Simulation summary

Within r2SCAN, MgZnO2 (Pmc21) with Ta on 6.25% of the Mg sites (1.3×10²¹ cm⁻³) (ordered alloy, periodic array of neutral dopants, at the undoped r2SCAN lattice, site symmetry 1, no spin-orbit coupling) (remark: not checked against measurements; another form is close in energy, and other methods may prefer it) is found to have a theoretical mean energy of the Ta d level in the gap (above the valence band edge) of 2.18 eV, a theoretical bottom of the Ta d level in the gap (above the valence band edge) of 2.12 eV, a theoretical top of the Ta d level in the gap (above the valence band edge) of 2.23 eV, a filling of the Ta d level in the gap of 100 % and a share on Ta of the Ta d level in the gap of 29 %.